Computed values

magnesium- and silicon-codoped wurtzite AlN, with 16.7% and 16.7% of cation sites occupied, respectively, (0001) film at 0% biaxial strain, one quasi-random Al32Mg8Si8N48 cell, uniform polarization reversal through the layered hexagonal structure / LDA (remark: the same calculation in r2SCAN+rVV10 missed its lab check; real films switch at far lower fields) / intrinsic coercive field for forward switching, from the steepest slope of the energy path: 37.3 MV/cm / intrinsic E_c from the steepest slope of the path (backward): 37.4 MV/cm
vacancy-compensated Al-doped Pca2₁ HfO2, Al on 12.5% of cation sites and vacancies on 3.12% of O sites, (001) film at -2% biaxial strain, one quasi-random Hf28Al4O62 cell, uniform polarization reversal with the polar and spacer layers swapping roles / r²SCAN (remark: the same calculation in r2SCAN+rVV10 missed its lab check; a more distorted form of the stress-free polar phase is lower; real films switch at far lower fields) / intrinsic coercive field for forward switching, from the steepest slope of the energy path: 5.8 MV/cm / intrinsic E_c from the steepest slope of the path (backward): 7.3 MV/cm
vacancy-compensated Ga-doped Pca2₁ ZrO2, Ga on 6.25% of cation sites and vacancies on 1.56% of O sites, (001) film at +2% biaxial strain, one quasi-random Zr30Ga2O63 cell, uniform polarization reversal with oxygen crossing the cation planes, through Pbcm / r2SCAN+rVV10 (remark: this method missed its lab check; real films switch at far lower fields) / intrinsic coercive field for forward switching, from the steepest slope of the energy path: 15.8 MV/cm / intrinsic E_c from the steepest slope of the path (backward): 13.9 MV/cm
cation–anion codoped Pca2₁ Hf0.5Zr0.5O2 (Sc on 6.25% of cation sites, H on 3.12% of anion sites), stress-free, one quasi-random Hf15Zr15Sc2O62H2 cell, uniform polarization reversal with the polar and spacer layers swapping roles / r2SCAN+rVV10 (remark: this method missed its lab check; another path to the same state is lower; real films switch at far lower fields) / intrinsic coercive field for forward switching, from the steepest slope of the energy path: 18.5 MV/cm / intrinsic E_c from the steepest slope of the path (backward): 15.6 MV/cm
vacancy-compensated Tb-doped Pca2₁ ZrO2, Tb on 6.25% of cation sites and vacancies on 1.56% of O sites, stress-free, one quasi-random Zr30Tb2O63 cell, uniform polarization reversal with the polar and spacer layers swapping roles / GGA-PBEsol (remark: the same calculation in r2SCAN+rVV10 missed its lab check; real films switch at far lower fields) / intrinsic coercive field for forward switching, from the steepest slope of the energy path: 5.1 MV/cm / intrinsic E_c from the steepest slope of the path (backward): 5.0 MV/cm
cation–anion codoped Pca2₁ ZrO2 (Nb on 6.25% of cation sites, N on 3.12% of anion sites), stress-free, one quasi-random Zr30Nb2O62N2 cell, uniform polarization reversal with oxygen crossing the cation planes, through Pbcm / GGA-PBEsol (remark: the same calculation in r2SCAN+rVV10 missed its lab check; real films switch at far lower fields) / intrinsic coercive field for forward switching, from the steepest slope of the energy path: 14.3 MV/cm / intrinsic E_c from the steepest slope of the path (backward): 13.8 MV/cm
vacancy-compensated Ca-doped Pca2₁ Hf0.5Zr0.5O2, Ca on 6.25% of cation sites and vacancies on 3.12% of O sites, (001) film at 0% biaxial strain, one quasi-random Hf15Zr15Ca2O62 cell, uniform polarization reversal with the polar and spacer layers swapping roles / r²SCAN (remark: the same calculation in r2SCAN+rVV10 missed its lab check; real films switch at far lower fields) / intrinsic coercive field for forward switching, from the steepest slope of the energy path: 8.3 MV/cm / intrinsic E_c from the steepest slope of the path (backward): 4.3 MV/cm
w-AlN:Y with Y at 8.33% of cation sites, filling adjacent (0001) cation layers successively, stress-free, Al44Y4N48 cell, uniform polarization reversal through the layered hexagonal structure / GGA-PBEsol (remark: the same calculation in r2SCAN+rVV10 missed its lab check; real films switch at far lower fields) / intrinsic coercive field for forward switching, from the steepest slope of the energy path: 25.3 MV/cm / intrinsic E_c from the steepest slope of the path (backward): 25.2 MV/cm
polar orthorhombic (Pca21) ZrO2 with Sr on 6.25% of the cation sites and Nb on 12.5% of the cation sites, stress-free, one quasi-random Zr26Nb4Sr2O64 cell, uniform polarization reversal with oxygen crossing the cation planes, through Pbcm / r²SCAN (remark: the same calculation in r2SCAN+rVV10 missed its lab check; real films switch at far lower fields) / intrinsic coercive field for forward switching, from the steepest slope of the energy path: 12.8 MV/cm / intrinsic E_c from the steepest slope of the path (backward): 16.1 MV/cm
Pca2₁ ZrO2 with Ba on 3.12% and Mo on 3.12% of the cation sites, stress-free, one quasi-random Zr30BaMoO64 cell, uniform polarization reversal with oxygen crossing the cation planes, through Pbcm / r²SCAN (remark: the same calculation in r2SCAN+rVV10 missed its lab check; real films switch at far lower fields) / intrinsic coercive field for forward switching, from the steepest slope of the energy path: 13.7 MV/cm / intrinsic E_c from the steepest slope of the path (backward): 13.7 MV/cm
polar orthorhombic HfO2 (space group 29) with a cation-site Ti fraction of 12.5%, (001) film at -2% biaxial strain, one quasi-random Hf28Ti4O64 cell, uniform polarization reversal with oxygen crossing the cation planes, through Pbcm / r²SCAN (remark: the same calculation in r2SCAN+rVV10 missed its lab check; real films switch at far lower fields) / intrinsic coercive field for forward switching, from the steepest slope of the energy path: 15.6 MV/cm / intrinsic E_c from the steepest slope of the path (backward): 15.2 MV/cm
polar orthorhombic (Pca21) Hf0.5Zr0.5O2 with Se on 1.56% of the anion sites, stress-free, one quasi-random Hf16Zr16O63Se cell, uniform polarization reversal through the tetragonal structure / r²SCAN (remark: the same calculation in r2SCAN+rVV10 missed its lab check; the tetragonal structure is distorted; real films switch at far lower fields) / intrinsic coercive field for forward switching, from the steepest slope of the energy path: 15.2 MV/cm / intrinsic E_c from the steepest slope of the path (backward): 12.1 MV/cm